Calculated properties

[DFT (r2SCAN)] Hf5ZrRuS (space group P1): theoretical band gap E_g = 0.00 eV
[DFT (LDA)] Hf2Ni4ZnGa, (10-10) thin film, ≈10 Å thick, Ni → Pt substitution at the outermost Ni sites: theoretical band gap E_g = 0.00 eV